Calculated properties

Task: estimate the r2SCAN result for Ca2MgP2 (Cmc21).
Answer: root mean square displacement (RMSD) of Ca along the crystallographic a axis at 298 K 0.097 Å, rms displacement of Ca along the b axis at 298 K 0.105 Å, u_rms,∥c(Ca, 298 K) 0.106 Å, root mean square displacement (RMSD) of Mg along the crystallographic a axis at 298 K 0.086 Å, rms displacement of Mg along the b axis at 298 K 0.095 Å and u_rms,∥c(Mg, 298 K) 0.103 Å